Calculated properties

Calculations on MgPb4S2Se3(11-20) [R3m] (6.2 Å thick film) with LDA (remark: doubtful: the cells may differ in a second way, such as a distortion that only some of them made, so their differences needn't come from the stated change) yield a calculated lowest direct bandgap of 0.662 eV.
With r2SCAN+SOC, we obtain for the (100) surface of InGaNSb [Pmn21] (7.6 Å film) a conduction band minimum below the vacuum level of 4.01 eV.
With optB88-vdW, we obtain for ordered CdS0.875Se0.125 [Pmm2] a calculated largest energy gap near the Fermi level of 0.826 eV and a calculated energy separation between the highest filled and lowest empty states of 0.826 eV.
With r2SCAN, we obtain for substitutional sulfur on the oxygen site (4-fold site) in KNaGdTaO5 [P4/nmm] (1 of 20 replaced) a calculated largest energy gap near the Fermi level of 3.513 eV and a calculated energy separation between the highest filled and lowest empty states of 3.513 eV.
With HSE12s, we obtain for La2Pd6B(0001) [P-3m1] (15.9 Å thick film) a vacuum work function of 3.76 eV.
With PBEsol, we obtain for substitutional zinc on the indium site in Mg9InSn2 [P4/mmm] (1 of 4 replaced) a DOS near EF (about ±0.4 eV) of 0.385 states/eV per atom.
With LAK, we obtain for substitutional potassium on the strontium site in SrMg6Ag2 [P4/mmm] (1 of 4 replaced) a DOS near EF (about ±0.4 eV) of 0.372 states/eV per atom.
With HSE06, we obtain for a (100)-cut slab of MgBiS2Br (thickness t ≈ 13 Å (ordered-cell indices), In substitution at the outermost Bi sites) a calculated energy gap of 2.49 eV.
With PBEsol, we obtain for a (101)-cut slab of Ti3RuZn2 (thickness ≈ 9 Å, indexed as {310} in the underlying cubic cell, Zr substituted for the outermost Ti) a DOS near EF (about ±0.2 eV) of 0.842 states/eV per atom and a spin polarisation near the Fermi level of -0.23 %.
With PBEsol+DMFT, we obtain for Ca2Cu3NiAs4 [P-4m2] a largest long-lived d-shell local moment in the paramagnetic state of 0.152 μ_B and a largest instantaneous d-shell magnetic moment of 0.976 μ_B.
With HSE06, we obtain for TiF2 [Fm-3m] a largest atomic spin magnetic moment of 1.780 μ_B.
With PBEsol, we obtain for a neutral missing phosphorus atom (site 1 of 2) in BaCdP2O7 [P-1] (44-atom simulation cell, with respect to the elemental phases) an E_form of 10.42 eV.